Computed values

Task: estimate the HSE06 result for V_O–2H complex near the interface of a-HfO<sub>2</sub> on a-InGa<sub>3</sub>Zn<sub>2</sub>O<sub>8</sub> (within non-crystalline HfO<sub>2</sub>, 5.8 Å from interface no. 1) (remark: one site in one model; a lower structure may be missing; not checked against measurements).
Answer: binding energy of 2 H relative to free atoms (positive = bound), in charge state +2 before and after 4.72 eV

Task: estimate the r2SCAN result for a Ga vacancy with added 2 H near the interface of amorphous SiO<sub>2</sub> on amorphous InGaZnO<sub>4</sub> (within non-crystalline InGaZnO<sub>4</sub>, 2.6 Å from interface no. 1) (remark: one site in one model; the defect moves or rebonds away from this site; includes a wider rearrangement of the stack; not checked against measurements).
Answer: binding energy of 2 H relative to free atoms (positive = bound), in charge state +2 before and after 8.80 eV and passivation energy gain relative to 2 free H atoms (positive = bound), for the Fermi level at E<sub>V</sub> in a-InGaZnO<sub>4</sub> 9.68 eV

Task: estimate the HSE06 result for V_O–2H complex near the interface of a-Al<sub>2</sub>O<sub>3</sub> on a-InGaZnO<sub>4</sub> (within non-crystalline InGaZnO<sub>4</sub>, 6.4 Å from interface no. 1) (remark: one site in one model; the defect moves or rebonds away from this site; a lower structure may be missing; the passivant doesn't stay bonded at the defect; its depth differs with its charge; not checked against measurements).
Answer: passivation energy gain relative to 2 free H atoms (positive = bound), for the Fermi level at E<sub>V</sub> in a-InGaZnO<sub>4</sub> 10.01 eV and binding energy of 2 H relative to free atoms (positive = bound), with the Fermi level at midgap of amorphous InGaZnO<sub>4</sub> 7.39 eV

Task: estimate the r2SCAN result for V_O–2H complex near the interface of a-Al<sub>2</sub>O<sub>3</sub> on a-SiO<sub>2</sub> (within non-crystalline Al<sub>2</sub>O<sub>3</sub>, 1.2 Å from interface no. 1) (remark: one site in one model; the defect moves or rebonds away from this site; not checked against measurements).
Answer: binding energy of 2 H relative to free atoms (positive = bound), in charge state +1 before and after 4.18 eV

Task: estimate the r2SCAN result for an O vacancy with added 2 H near the interface of amorphous Al2O3 on amorphous InGaZn4O7 (2.2 Å into the amorphous InGaZn4O7 from interface 1) (remark: one site in one model; not checked against measurements).
Answer: binding energy of 2 H relative to free atoms (positive = bound), in charge state 0 before and after 5.06 eV and total binding energy with respect to 2 isolated H atoms (positive = stable), Fermi level at the a-InGaZn<sub>4</sub>O<sub>7</sub> conduction band edge 5.48 eV

Q: What does HISS give for an O vacancy with added 2 H near the interface of amorphous HfO2 on amorphous In2O3 (0.6 Å into the amorphous In2O3 from interface 1) (remark: one site in one model; the passivant doesn't stay bonded at the defect; includes a wider rearrangement of the stack; not checked against measurements)?
A: The total binding energy with respect to 2 isolated H atoms (positive = stable), Fermi level at the a-In<sub>2</sub>O<sub>3</sub> conduction band edge is 7.89 eV.

Task: estimate the HISS result for V_O–2H complex near the interface of a-HfO<sub>2</sub> on a-In<sub>3</sub>GaZn<sub>2</sub>O<sub>8</sub> (within non-crystalline In<sub>3</sub>GaZn<sub>2</sub>O<sub>8</sub>, 0.5 Å from interface no. 2) (remark: one site in one model; not checked against measurements).
Answer: binding energy of 2 H relative to free atoms (positive = bound), in charge state 0 before and after 4.81 eV

Q: What does HISS give for an O vacancy with added 2 H near the interface of amorphous HfO2 on amorphous InGaZnO4 (5.7 Å into the amorphous HfO2 from interface 1) (remark: one site in one model; a lower structure may be missing; not checked against measurements)?
A: The binding energy of 2 H relative to free atoms (positive = bound), in charge state +2 before and after is 4.71 eV.